Computed values

| Compound | Space group | Theory | Average DOS within approximately ±0.2 eV of the Fermi level [states/eV per atom] |
|---|---|---|---|
| CGeSi | P-3m1 | MS2 | 0.138 |